First-principles data

P2S3 (space group P2/c) was studied in r2SCAN+rVV10, where its shear modulus equals 10 GPa and its Young's modulus equals 25.6 GPa.
Within r²SCAN, Pa2BeB10 (space group I4/mmm) is found to have a highest vibration at Γ, without the longitudinal shift of 1284 cm⁻¹, a lowest optical vibration of 80 cm⁻¹ and a root-mean-square frequency of the vibrations of 640 cm⁻¹.
YTh2H6 (space group Immm) was studied in GGA-PBEsol, where its formation energy equals -0.62 eV/atom.
Within r²SCAN, CuCl2 (space group Pbca) (remark: the magnetic order is undecided) is found to have a magnetic moment of 0.00 μB/atom.
Within r²SCAN, La7Te8 (space group Fm-3m) is found to have a logarithmic mean energy of the phonons that couple in r2SCAN of 9.6 meV and a product of λ and the phonons' mean square energy of 34 meV².
Within a photodiode's simulation (drift-diffusion, with HSE06's gap and carriers and r2SCAN+rVV10's spectrum), HgAsP (space group R3m) is found to have a bandwidth-efficiency product of 0.00 GHz and a quantum efficiency at 850 nm of 0.00 %.
Within r²SCAN, BaSrV2O6 (space group P6_3/mmc) is found to have a density of 5.63 g/cm³, an energy above competing phases of 75 meV/atom, a cohesive energy of 5.98 eV/atom and a states at Fermi level of 0.24 per eV per atom.
ZnAl2GeSb4 (space group I-42m) (temperature: 300, mass of: Al, mass: 112.4) was studied in Boltzmann equation in r2SCAN, with Al's mass set to 112.4, where its mean lattice thermal conductivity at 300 K by the Boltzmann equation in r2SCAN, with one element's mass changed equals 18.32 W/(m K), its lattice thermal conductivity in its best direction at 300 K by the Boltzmann equation in r2SCAN, with one element's mass changed equals 18.48 W/(m K), its lattice thermal conductivity in its worst direction at 300 K by the Boltzmann equation in r2SCAN, with one element's mass changed equals 17.99 W/(m K), its ratio of the best direction's lattice thermal conductivity to the worst's at 300 K by the Boltzmann equation in r2SCAN, with one element's mass changed equals 1.03, its mean lattice thermal conductivity with one isotope of each element at 300 K by the Boltzmann equation in r2SCAN, with one element's mass changed equals 18.55 W/(m K) and its mean width of the phonons, as a share of their frequency, at 300 K by the Boltzmann equation in r2SCAN, with one element's mass changed equals 0.67 %.
Within r²SCAN, Ra4Re6O19 (space group I23) is found to have a density of 9.05 g/cm³, an energy above competing phases of 0 meV/atom, a cohesive energy of 5.78 eV/atom and a states at Fermi level of 0.33 per eV per atom.
Within r2SCAN with the coupling to phonons, TiAl3 (space group I4/mmm) is found to have a Sommerfeld coefficient γ in r2SCAN, with any correction for spin-orbit coupling of 3.19 mJ/(mol K²).
La2ScAlO6 (space group P21/c) (temperature: 300) was studied in r²SCAN, where its lattice thermal conductivity along c at 300 K by the Boltzmann equation in r2SCAN equals 4.02 W/(m K).
CrTaO4 (space group P2/m) was studied in r2SCAN+U, where its formation energy equals -2.77 eV/atom.